Computed values

1. (112) LiRu₃Al₄ surface (Pmmm, orthorhombic): DFT (LDA) surface energy σ 2.19 J/m^2
2. (001) Ba₂GaGeP surface (P2₁/m, monoclinic): DFT (r2SCAN) surface energy σ 0.54 J/m^2
3. Zr3TiGe4O12 (Pm), (010) surface: DFT (r2SCAN) surface energy σ 0.66 J/m^2
4. Mo6Fe3NiN2 (P21), (10-2) surface: DFT (r2SCAN) surface energy σ 2.86 J/m^2
5. ScPd5Sb (P4/mmm), (112) surface: DFT (r2SCAN) surface energy σ 1.34 J/m^2
6. (101) ZrRh surface (Cmcm, orthorhombic): DFT (r2SCAN) surface energy σ 1.80 J/m^2
7. (102) Zn₂GeSe₄ surface (I4̄2m, tetragonal): r2SCAN+rVV10 surface energy σ 0.59 J/m^2
8. PrAsO (Imm2), (011) surface: DFT (r2SCAN) surface energy σ 0.73 J/m^2
9. (111) Sr₂Fe₂O₅ surface (Fmmm, orthorhombic): DFT (r2SCAN) surface energy σ 0.93 J/m^2
10. (230) Cd₄Se₃S surface (Pmn2₁, orthorhombic): r2SCAN+rVV10 surface energy σ 0.46 J/m^2
11. (310) CrGeO₄ surface (I4₁md, tetragonal): DFT (r2SCAN) surface energy σ 1.23 J/m^2
12. (211) La₃PtI₃ surface (I4₁32, cubic): r2SCAN+rVV10 surface energy σ 0.57 J/m^2
13. (103) LaMn₂Ge₂ surface (I4/mmm, tetragonal): DFT (r2SCAN) surface energy σ 1.00 J/m^2
14. TiWB2 (Amm2), (100) surface: DFT (r2SCAN) surface energy σ 3.73 J/m^2
15. (101̄2) SrMg₂Sb₂ surface (P3̄m1, trigonal): DFT (r2SCAN) surface energy σ 0.62 J/m^2
16. (110) pyrite-type PtAs₂ surface: DFT (r2SCAN) surface energy σ 1.52 J/m^2
17. (213̄0) Zr₅NiSb₃ surface (P6₃/mcm, hexagonal), NM calculation: DFT (r2SCAN) surface energy σ 1.35 J/m^2
18. (111) PbTiO₃ surface (Amm2, orthorhombic): DFT (r2SCAN) surface energy σ 0.93 J/m^2
19. (101) AgMg₂GaTe₄ surface (I4̄2m, tetragonal): DFT (r2SCAN) surface energy σ 0.40 J/m^2
20. Ca3Cu3Ga8 (Immm), (011) surface: DFT (r2SCAN) surface energy σ 1.00 J/m^2
21. Pb2V3O9 (Cc), (001) surface: r2SCAN+U surface energy σ 0.59 J/m^2
22. (112̄0) Y₆FeSb₂ surface (P6̄2m, hexagonal): DFT (r2SCAN) surface energy σ 0.94 J/m^2
23. (011̄3) hexagonal Sb₂Te surface: r2SCAN+rVV10 surface energy σ 0.45 J/m^2
24. (131) Y₆Mg₅Sn surface (Cmmm, orthorhombic): DFT (r2SCAN) surface energy σ 1.13 J/m^2
25. (011) orthorhombic Y₃Ge₅ surface: DFT (r2SCAN) surface energy σ 0.92 J/m^2
26. (100) Bi₃Nb₁₂WO₃₆ surface (P1, triclinic): DFT (r2SCAN) (remark: perhaps lowered by a distortion) surface energy σ 0.76 J/m^2
27. La4Zn2O (I4/mmm), (112) surface: r2SCAN+rVV10 surface energy σ 1.06 J/m^2
28. (311) TiTc₂Sb surface (Fm3̄m, cubic): DFT-PBEsol surface energy σ 2.15 J/m^2
29. Mg2IrCu3 (R-3m), (01-12) surface: DFT-PBEsol surface energy σ 1.62 J/m^2
30. BiScO3 (R3c), (11-23) surface: DFT (r2SCAN) surface energy σ 1.09 J/m^2
31. Cd4BeTe5 (I-4), (132) surface: DFT (r2SCAN) surface energy σ 0.29 J/m^2
32. (210) Gd₂SiO₅ surface (Pnma, orthorhombic): DFT (r2SCAN) surface energy σ 0.53 J/m^2